Cs₃NaMoWO₈ in P3m1, no. 156, (0001) plane strained biaxially by -0.5% | vdW-DF3-opt1 | calculated energy gap 4.56 eV